Calculated properties

| Crystal | Symmetry | Theory | Crystal density [g/cc] | Average nearest-neighbor distance [Å] | Lattice parameter a [Å] | b-axis length [Å] | c-axis length [Å] | Average first-shell bond length around the Te site [Å] |
|---|---|---|---|---|---|---|---|---|
| Sn2SiGeTe8 | Imm2 | PBEsol | 6.034 | 2.780 | 9.532 | 9.652 | 8.130 | 2.966 |